First-principles data

Crystal, Space group, System, Method, Remark, Result, experiment
CoNiBeSi, F-43m, temperature: 1600, "PET-OMat, by classical dynamics", -, "mean CLTE, 300 K to 1600 K (MD, universal potential) 15.2 ppm/°C", -
Y3Hf5N9, Cm, -, DFT (r2SCAN), -, heat of formation -1.92 eV per atom, -
HfZn, R-3m, -, DFT (r2SCAN), -, modulus of elasticity in shear 63 GPa; E-modulus 160 GPa, -
ordered Ba0.5Sr0.5Ag2SiS4, P222, -, a fit to the RPA's screening (on r²SCAN's bands), -, range-separation parameter 1.29 Å⁻¹, -
Bi7Ni3GaSiO24, P2/c, -, r²SCAN+U, -, modulus of elasticity in shear 72 GPa; E-modulus 187 GPa, -
zincite (zinc oxide), -, -, DFT (r2SCAN), -, net spin moment 0.00 μ_B/atom, "ZnO (P63mc): saturation moment per atom = 0.0045 μB (298 K, defect-induced, 480 nm sputtered oxygen-tuned film; thicker films diamagnetic, SQUID magnetometry)"
rock-salt tantalum carbide, Fm-3m, (100) surface plane, RPBE, -, ΔE_ads of undissociated H2O at the RPBE level -0.27 eV, -
BaLa2O4, P1, -, hybrid DFT (HSE06), -, net spin moment 0.00 μ_B/atom, -
Zr9SiAs8, R-3, -, DFT (r2SCAN), -, heat of formation -1.23 eV per atom, -
LiY2I3, I4/mmm, face: (0 0 1), "r²SCAN+rVV10, with faces that a learned potential relaxed and DFT didn't", -, formation energy of a 5 nm nanoparticle from MLIP-relaxed slabs (no DFT relaxation) -1.044 eV per atom, -
CsCuZrS3, Cmcm, (130) surface plane, DFT (r2SCAN), -, specific surface energy 0.38 J m-2, -
Ac2MgHfTe6, P2_1/c, (001) surface plane, r²SCAN+rVV10, -, specific surface energy 0.53 J m-2, -
Rb6PtTe2, Immm, (101) surface plane, r²SCAN+rVV10, -, specific surface energy 0.19 J m-2, -
SrGd3YSi3O13, P6_3, -, DFT (r2SCAN), -, heat of formation -3.54 eV per atom, -
ZnMo2O4, Fd-3m, -, hybrid DFT (HSE06), -, net spin moment 0.00 μ_B/atom, -
GdCuHg7Zn7Se8S8, Cm, -, r²SCAN+rVV10, -, mass per unit volume 6.41 g/cm3; formation energy ΔEcp relative to the most competing phases 123 meV atom⁻¹; cohesive energy of the solid 2.84 eV per atom, -
KCd2AlO4, I-42m, -, hybrid DFT (HSE06), -, calculated bandgap 2.73 eV, -
YCoAl, Pnma, -, DFT (PBEsol), -, modulus of elasticity in shear 38 GPa; E-modulus 102 GPa, -
LaRhSi3, I4mm, (100) surface plane, DFT (r2SCAN), -, electron work function 3.85 eV, -
Bi3O4I, Pna21, -, r²SCAN+rVV10, -, heat of formation -1.28 eV per atom, -
Cs4Cd6S9, P1, -, DFT (r2SCAN), -, formation energy ΔEcp relative to the most competing phases 33 meV atom⁻¹, -
NiAg6Au17, P-62m, (0001) surface plane, RPBE, "on the NiAg3Au8 side of (0001), O next to Ni, H to Au", "DFT-RPBE H2O dissociation barrier starting from the gas-phase molecule 1.25 eV; RPBE activation energy for H2O* dissociation 1.36 eV; RPBE transition-state energy for H2O dissociation 1.25 eV; E_ads(dissociated H2O, adjacent fragments, RPBE) 1.03 eV", -
Ca2NdAg2, P4/mbm, -, DFT (r2SCAN), -, incompressibility 41 GPa, -
ordered LiGa0.25Al0.75O2, R-3m, "neutral missing Ga atom (v_Ga), Ga-rich limit", DFT (r2SCAN), -, formation energy 9.20 eV, -
LaTi3Bi4, Fmmm, -, r²SCAN+rVV10, -, Wulff-averaged surface energy 0.89 J m-2; Wulff area fraction of the main facet family 41 %; degree of flatness of the equilibrium particle shape 1.72; elongation of the equilibrium morphology 1.04; particle sphericity from the Wulff construction 0.88; formation energy ΔEf for a 5 nm crystallite -0.382 eV per atom, -
Cs8Sn7PoI8O48, P312, -, r²SCANh, -, calculated band gap including spin-orbit coupling 2.98 eV; mass per unit volume 4.84 g/cm3; formation energy ΔEcp relative to the most competing phases 55 meV atom⁻¹, -
MgAl2C2, P4_2/nmc, -, HSEsol, -, calculated bandgap 1.41 eV, -
Cu7Se4, I4_1/amd, (112) surface plane, DFT (r2SCAN), -, specific surface energy 0.39 J m-2, -
MgGa2Te4, Pc, (010) surface, DFT (r2SCAN), -, E_vac − E_VBM 5.49 eV, -
PbHg2Sc3Hf3N5, R3m, -, DFT (PBEsol), -, net spin moment 0.00 μ_B/atom, -
GdCuO2, R-3m, -, DFT (r2SCAN), -, mass per unit volume 6.56 g/cm3; formation energy ΔEcp relative to the most competing phases 22 meV atom⁻¹; cohesive energy of the solid 5.90 eV per atom, -
CsHf4O7N, P4_2/m, -, DFT (r2SCAN), -, elongation of the equilibrium morphology 1.65; degree of flatness of the equilibrium particle shape 1; Wulff area fraction of the main facet family 46 %; Wulff-averaged surface energy 0.93 J m-2; formation energy ΔEf for a 5 nm crystallite -3.169 eV per atom; particle sphericity from the Wulff construction 0.89, -